## CaPd3B (space group P4mm), +4.5% [001]/[110] shear strain
HSE06 results
density of states N(E) averaged over approximately E_F ± 0.2 eV: 0.358 states/eV per atom
E_strain: 0.831 meV atom⁻¹
τ: 0.457 GPa

## InBPAs (space group Pmm2)
r2SCAN results
density of states N(E) averaged over approximately E_F ± 0.2 eV: 0.019 states/eV per atom

## Nb6VZn (space group I4/mmm)
r2SCAN results
density of states N(E) averaged over approximately E_F ± 0.2 eV: 1.177 states/eV per atom

## C15b ZrCu5
r²SCAN+SOC results
density of states N(E) averaged over approximately E_F ± 0.2 eV: 0.532 states/eV per atom

## LaAu2ZnGa (space group I-4m2), with the lattice vectors of SrAu2ZnGa
vdW-DF-cx results
density of states N(E) averaged over approximately E_F ± 0.2 eV: 0.628 states/eV per atom

## ordered Si0.5Ge0.25Sn0.25 (space group R3m)
PBEsol results
density of states N(E) averaged over approximately E_F ± 0.2 eV: 0.083 states/eV per atom

## YZnGa (space group P6_3mc), under 8 GPa
LDA results
density of states N(E) averaged over approximately E_F ± 0.2 eV: 0.149 states/eV per atom

## Lu2Pd2PBiO2 (space group P4mm)
HSE06 results
density of states N(E) averaged over approximately E_F ± 0.2 eV: 0.375 states/eV per atom

## HfTiCoNi (space group Amm2), on the lattice of HfZrCoNi
PBEsol results
density of states N(E) averaged over approximately E_F ± 0.2 eV: 0.938 states/eV per atom
mean Fermi velocity ⟨v_F⟩: 2.535 10⁵ m/s

## Zr3Se4Te2 (space group P-3m1)
LDA results
density of states N(E) averaged over approximately E_F ± 0.2 eV: 0.226 states/eV per atom

## InAu5Al (space group P4/mmm)
HSE06 results
density of states N(E) averaged over approximately E_F ± 0.2 eV: 0.256 states/eV per atom

## BaRh2AsP (space group I4mm)
SOGGA results
density of states N(E) averaged over approximately E_F ± 0.2 eV: 0.597 states/eV per atom

## ScAuIn5 (space group P4/mmm)
r²SCAN+D3(BJ)-ATM results
density of states N(E) averaged over approximately E_F ± 0.2 eV: 0.433 states/eV per atom

## HfRuCuSi2 (space group I-4m2), (001) biaxial strain, ε = +1.5%
SCAN results
density of states N(E) averaged over approximately E_F ± 0.2 eV: 0.610 states/eV per atom

## TaNb3Au2 (space group Amm2)
HSE06 results
density of states N(E) averaged over approximately E_F ± 0.2 eV: 0.478 states/eV per atom

## ZrPdSn (space group P6_3mc)
PBEsol results
density of states N(E) averaged over approximately E_F ± 0.2 eV: 0.283 states/eV per atom
Voigt–Reuss–Hill shear modulus: 58.95 GPa
Young's modulus (Voigt–Reuss–Hill average): 152.8 GPa
c11: 232.3 GPa
c12: 120.7 GPa
c13: 78.62 GPa

## MoIr2Al (space group P4/mmm)
HSE06 results
density of states N(E) averaged over approximately E_F ± 0.2 eV: 0.200 states/eV per atom
mean Fermi velocity ⟨v_F⟩: 9.705 10⁵ m/s
Voigt–Reuss–Hill shear modulus: 186.7 GPa
Young's modulus (Voigt–Reuss–Hill average): 464.4 GPa
c11: 600.0 GPa
c12: 124.9 GPa

## TiTaCu2Ge4 (space group P4mm)
r2SCAN results
density of states N(E) averaged over approximately E_F ± 0.2 eV: 0.185 states/eV per atom

## MoPAs (space group Cmc2_1), (001) biaxial strain, ε = -2.25%
LDA results
density of states N(E) averaged over approximately E_F ± 0.2 eV: 0.157 states/eV per atom
E_strain: 17.82 meV atom⁻¹
mean in-plane stress (negative in compression): -8.433 GPa

## Co3Si2 (space group R-3m)
HSE06 results
density of states N(E) averaged over approximately E_F ± 0.2 eV: 0.144 states/eV per atom
spin polarization near E_F: 69.24 %
maximum site-projected spin moment: 1.589 μB

## L12 Pt3Pb (space group Pm-3m)
HSE06 results
density of states N(E) averaged over approximately E_F ± 0.2 eV: 0.217 states/eV per atom
mean Fermi velocity ⟨v_F⟩: 3.380 10⁵ m/s

## Ba2Pd3P (space group Pmm2)
MS0 results
density of states N(E) averaged over approximately E_F ± 0.2 eV: 0.486 states/eV per atom

## ordered AuBr1.5Cl0.5 (space group Pm), under 8 GPa
HISS results
remark: doubtful: the run may have ended in a false, metastable or unconverged electronic or spin state
density of states N(E) averaged over approximately E_F ± 0.2 eV: 0.411 states/eV per atom

## NbSe (niobium monoselenide) (space group P-6m2), with the lattice vectors of NbS
MS2 results
density of states N(E) averaged over approximately E_F ± 0.2 eV: 0.543 states/eV per atom
mean Fermi velocity ⟨v_F⟩: 6.012 10⁵ m/s

## Ti4Ga3 (space group P6/mmm)
optB86b-vdW results
density of states N(E) averaged over approximately E_F ± 0.2 eV: 0.435 states/eV per atom

## WMoN (space group P4/nmm)
HSE06 results
density of states N(E) averaged over approximately E_F ± 0.2 eV: 0.311 states/eV per atom

## GaAl3N3As (space group P3m1)
PBEsol results
density of states N(E) averaged over approximately E_F ± 0.2 eV: 0.152 states/eV per atom

## Mo2PtS6 (space group C2/m), with the lattice vectors of Sn2PtS6
rVV10 results
density of states N(E) averaged over approximately E_F ± 0.2 eV: 0.477 states/eV per atom

## Hf3Te2 (space group I4/mmm), +1.5% biaxial strain parallel to (001), zero out-of-plane strain
rVV10 results
density of states N(E) averaged over approximately E_F ± 0.2 eV: 0.602 states/eV per atom
mean in-plane stress (negative in compression): 2.990 GPa

## Ta5Nb2 (space group R-3m)
r²SCAN+D3(BJ)-ATM results
density of states N(E) averaged over approximately E_F ± 0.2 eV: 1.298 states/eV per atom

## Ti3Co2Ir3 (space group P-62m)
SG4 results
remark: doubtful
density of states N(E) averaged over approximately E_F ± 0.2 eV: 0.950 states/eV per atom

## Cu3Sn (space group P6_3/mmc), +1.5% [1-100]/[11-20] shear strain
r²SCAN+rVV10 results
remark: doubtful
density of states N(E) averaged over approximately E_F ± 0.2 eV: 0.276 states/eV per atom